| formula | system | theory | remark | initial-state O 1s core-level shift (CLS) from the mean O binding energy in the defect-free film [eV] | initial-state ΔBE(O 1s) vs. the same atom without the defect [eV] |
|---|---|---|---|---|---|
| a-InGaZnO4 (cooling rate 3 K/ps) | O atom (neighbours Ga at 1.78 Å (which has 4 O), Zn at 1.98 Å (4 O), In at 2.08 Å (6 O); 3.25 Å from the defect) at an O vacancy holding one H (charge -1; as H on metal; the missing O was bonded to 2 Ga and 2 Zn; nearest metals Zn at 1.3 Å, Zn at 1.6 Å, Ga at 2.3 Å, In at 2.8 Å and Ga at 3.2 Å) | r²SCAN | not checked against measurements; a learned potential made the glass; it may ionize in a larger cell; metals trap two of the electrons, and in HSE06 such forms are almost never as stable as charge +1; without the cell's charged background, about 0.2 eV higher per unit of positive charge; with the core hole its sign may differ | -0.51 | -0.79 |